Calculated properties

Bi_5 cluster supported on a WS₂ monolayer, most stable isomer lying flat on the surface / r²SCAN+rVV10 / r_min(Bi-Bi) within the cluster: 2.83 angstrom / shortest distance to a surface S atom: 3.52 angstrom / Σq_Bader over the cluster atoms: 0.25 e / cluster-projected net spin moment, Hirshfeld scheme: 0.9 μ_B / cluster adhesion energy referenced to the unrelaxed gas-phase cluster in its supported shape (positive means bound): 0.98 eV
Bi_5 cluster supported on a MoTe₂ monolayer, lowest-energy 3D or upright configuration / r²SCAN+rVV10 / r_min(Bi-Bi) within the cluster: 2.98 angstrom / shortest distance to a surface Te atom: 3.59 angstrom / Σq_Bader over the cluster atoms: 0.18 e / cluster-projected net spin moment, Hirshfeld scheme: 0.7 μ_B / cluster adhesion energy referenced to the unrelaxed gas-phase cluster in its supported shape (positive means bound): 1.02 eV